HfO2 in Pca21, vacancy of Hf, charge -3, spin 1/2, about C1 symmetry, nucleus: Hf with 7 O at 2.03 to 2.26 Å, 3.2 Å from the atom with the most spin / DD-PBE0 on HSE06 geometries (remark: this charge is never the stable one; the electron may be partly the host's own; the isotropic part lacks core polarization) / isotropic hyperfine coupling constant of ¹⁷⁷Hf: -2.97 MHz / ¹⁷⁷Hf anisotropic hyperfine parameter b (A∥ = a + 2b): -0.13 MHz